Simulation summary

D024 HfPd3 (space group P63/mmc), r2SCAN structure
functional: r²SCAN
G/A (ballistic) across (0001): 0.259 ×10¹⁵ S/m²
G/A (ballistic) across (10-10): 0.184 ×10¹⁵ S/m²
G/A (ballistic) across (11-20): 0.180 ×10¹⁵ S/m²
G/A (ballistic) across (10-11): 0.194 ×10¹⁵ S/m²

TiPt8 (space group I4/mmm, tetragonal), r2SCAN-relaxed structure
functional: r²SCAN
G/A (ballistic) across (001): 1.03 ×10¹⁵ S/m²
G/A (ballistic) across (100): 0.956 ×10¹⁵ S/m²
G/A (ballistic) across (110): 0.948 ×10¹⁵ S/m²
G/A (ballistic) across (101): 1.03 ×10¹⁵ S/m²
G/A (ballistic) across (111): 1.02 ×10¹⁵ S/m²

CrB-type NbB (space group Cmcm, orthorhombic), r²SCAN meta-GGA geometry, axes labelled b, a, c from longest to shortest
functional: GGA-PBEsol
G/A (ballistic) across (001): 0.582 ×10¹⁵ S/m²
G/A (ballistic) across (100): 0.457 ×10¹⁵ S/m²
G/A (ballistic) across (010): 0.569 ×10¹⁵ S/m²
G/A (ballistic) across (110): 0.472 ×10¹⁵ S/m²
G/A (ballistic) across (101): 0.508 ×10¹⁵ S/m²
G/A (ballistic) across (011): 0.582 ×10¹⁵ S/m²

YAu2 (space group I4/mmm)
functional: HSE
remark: not checked against measurements
G/A (ballistic) across (001): 0.453 ×10¹⁵ S/m²
G/A (ballistic) across (100): 0.422 ×10¹⁵ S/m²
G/A (ballistic) across (110): 0.441 ×10¹⁵ S/m²
G/A (ballistic) across (101): 0.440 ×10¹⁵ S/m²
G/A (ballistic) across (111): 0.446 ×10¹⁵ S/m²
mean ballistic G/A, averaged over all planes: 0.451 ×10¹⁵ S/m²

ZrAu3 (space group Pmmn, orthorhombic), relaxed using the r2SCAN functional, a the shortest axis and b the longest
functional: r2SCAN with spin–orbit coupling
G/A (ballistic) across (111): 0.479 ×10¹⁵ S/m²

SrPdGa3 (space group Cmcm, orthorhombic), r²SCAN meta-GGA geometry, axes labelled b, a, c from longest to shortest
functional: r2SCAN with spin–orbit coupling
G/A (ballistic) across (001): 0.364 ×10¹⁵ S/m²
G/A (ballistic) across (100): 0.354 ×10¹⁵ S/m²
G/A (ballistic) across (010): 0.288 ×10¹⁵ S/m²
G/A (ballistic) across (110): 0.347 ×10¹⁵ S/m²
G/A (ballistic) across (101): 0.362 ×10¹⁵ S/m²
G/A (ballistic) across (011): 0.357 ×10¹⁵ S/m²

Li2PdIn (space group F-43m, cubic), r2SCAN-relaxed structure
functional: GGA-PBEsol
G/A (ballistic) across (001): 0.849 ×10¹⁵ S/m²
G/A (ballistic) across (110): 0.809 ×10¹⁵ S/m²
G/A (ballistic) across (111): 0.831 ×10¹⁵ S/m²

CaTl3 (space group Pm-3m, cubic), r2SCAN-relaxed structure
functional: HSE
G/A (ballistic) across (001): 0.716 ×10¹⁵ S/m²
G/A (ballistic) across (110): 0.753 ×10¹⁵ S/m²
G/A (ballistic) across (111): 0.751 ×10¹⁵ S/m²